First-principles data

With r2SCAN+SOC, we obtain for GeSi7C2 (Imm2, no. 44) (+0.75% shear, axes [010] and [001]) a N(E) within ~0.2 eV of E_F of 0.051 states/eV per atom.

With DFT (LDA), we obtain for PbTi3O7 (P21/m, no. 11) (uniaxial strain ε = +3% along [010]) a calculated band gap E_g of 2.03 eV.

With DFT-r2SCAN, we obtain for Pd5Pt (P-62m) a N(E) within ~0.2 eV of E_F of 2.100 states/eV per atom, a VRH shear modulus G of 35.46 GPa, a polycrystalline Young's modulus (Hill) of 100.3 GPa, a stiffness matrix element C11 of 261.1 GPa, a stiffness matrix element C12 of 199.3 GPa and a stiffness matrix element C13 of 141.5 GPa.

With r2SCAN+D4, we obtain for Li6UO6 (R-3m) (+2% biaxial strain in the (0001) plane) a ΔE vs. the undeformed cell of 5.272 meV/atom and an average in-plane stress (tensile positive) of 3.630 GPa.

Calculations on InScN2 (P-3m1) (on the lattice of GaScN2) with r2SCANh yield a calculated direct band gap of 3.007 eV.

With HLE17, we obtain for Cd4S2SeTe (P-4m2) (remark: doubtful) a hole effective mass (harmonic mean over directions) of 0.739 m₀.

Calculations on arsenic trisulfide (P-1, no. 2) (uniaxial strain ε = +1% along [010]) with r2SCAN+D3(BJ) (remark: doubtful) yield an effective mass of electrons of 0.92 m₀.

With rev-vdW-DF2, we obtain for In2SeS (R3m, no. 160) (remark: without LO-TO splitting) a highest Γ-point phonon frequency of 257 1/cm.

As measured, TaCo2 (α, MgZn2 type, P63/mmc) has a density of 12.73 g/cm³ (X-ray density, X-ray diffraction). Calculations on TaCo2 (C2/m, no. 12) with DFT-PBEsol yield a lattice constant a of 8.036 Å, a b-axis length of 3.733 Å, a length of lattice vector c of 5.105 Å, a density of 13.39 g/cm3, an avg. NN distance r_NN of 2.507 Å and an angle between the a and c axes of the conventional cell of 104.5 deg.

Calculations on AlBPSb (Pm, no. 6) (under biaxial strain of -3% in the (001) plane) with DFT-PBEsol yield a cell volume per atom of 18.5 Å³ per atom.

Calculations on ScSn2TaO6 (Fm-3m, no. 225) with DFT-r2SCAN yield an effective mass of electrons of 0.27 m₀.

Calculations on orthorhombic lanthanum indate with DFT-r2SCAN yield a maximum first-shell bond length around lanthanum of 2.962 Å.

Calculations on Fe2Pd6Au (Fmmm) (no spin) with r2SCAN-L yield a calculated band gap E_g of 0.00 eV.

With SevenNet-0 (machine-learned potential), we obtain for VSn3S5Se3 (Cm, no. 8) a VRH shear modulus G of 14.83 GPa, a polycrystalline Young's modulus (Hill) of 38.27 GPa, a ν (Hill average) of 0.290, a polycrystalline P-wave velocity of 3.327 km s⁻¹, an isotropic aggregate V_S of 1.809 km s⁻¹ and an elastic Debye temperature θ_D of 206.7 K.

Calculations on TaVGe (I4/mmm, no. 139) with SevenNet-l3i5 (machine-learned potential) yield an E_f of -0.42 eV atom⁻¹.

With rev-vdW-DF2, we obtain for CN2OSe2 (P212121, no. 19) (at p = 4 GPa) (remark: doubtful: the cell isn't fully relaxed) a hole effective mass (harmonic mean over directions) of 1.767 m₀.